Computed values

orthorhombic Ir2WO6 (Pbcn)
functional: B3LYP
magnetization M: 0.0 μB/atom

anatase-type iridium(IV) oxide
functional: r²SCAN
magnetization M: 0.1 μB/atom

Al2WO6 (P42/mnm)
functional: r2SCAN+U
magnetization M: 0.0 μB/atom

orthorhombic Li2Si2O5·10H2O (Aea2)
functional: r2SCAN+rVV10
magnetization M: 0.0 μB/atom

orthorhombic Zr2Ge3 (Pmmn)
functional: r²SCAN
magnetization M: 0.0 μB/atom

hexagonal SnMo2Se5 (P63mc)
functional: r2SCAN+rVV10
magnetization M: 0.0 μB/atom

V5Ge3 (P4/mmm)
functional: r²SCAN
remark: the magnetic order is undecided
magnetization M: 0.1 μB/atom

tetragonal HgAu2In4Te8 (P-42m)
functional: r²SCAN
magnetization M: 0.0 μB/atom

trigonal Hf5Au6In7 (P3m1)
functional: r²SCAN
magnetization M: 0.0 μB/atom

triclinic MgBeAl4Si2N8 (P1)
functional: r²SCAN
magnetization M: 0.0 μB/atom

triclinic Sr3Y2Sb4 (P1)
functional: r2SCAN+rVV10
magnetization M: 0.0 μB/atom

trigonal Ca2La2O5 (P-3)
functional: r²SCAN
magnetization M: 0.0 μB/atom

Bi2Cr4V3Te6 (P-3m1)
functional: r2SCAN+rVV10
remark: the magnetic order is undecided
magnetization M: 0.3 μB/atom

PbMnZrO5 (P42/nmc)
functional: r2SCAN+U+rVV10
magnetization M: 0.0 μB/atom

hexagonal Lu2Fe3Co4B3 (P6/mmm)
functional: r²SCAN
remark: the magnetic order is undecided
magnetization M: 0.7 μB/atom

MnP (Pnma)
functional: PBEsol
remark: the magnetic order is undecided
magnetization M: 0.0 μB/atom
lab value: saturation moment per atom 0.6 μB (low-temperature saturation value)